First-principles data

Within GGA-PBEsol, GaAl2As3 (Imm2) (at 6 GPa) is found to have a longest distance from As to its first shell of neighbours of 2.402 Å and a change in volume of -6.923 %.